{"compound": "amorphous InGaZnO4", "system": "Zn atom (bonded to 4 O; 3.62 Å from the defect) at interstitial H (charge -1; as a hydroxyl; nearest metals Zn at 2.5 Å, Ga at 2.6 Å, Ga at 2.6 Å, Zn at 2.7 Å and In at 3.0 Å)", "method": "HSE06 on r2SCAN geometries", "remark": "such values missed their lab check; a learned potential made the glass; it may ionize in a larger cell; metals trap two of the electrons, and in HSE06 such forms are almost never as stable as charge +1; includes a lasting rearrangement of the glass; the sign means little, as η is near 1", "⁶⁷Zn C_Q [MHz]": 21.9}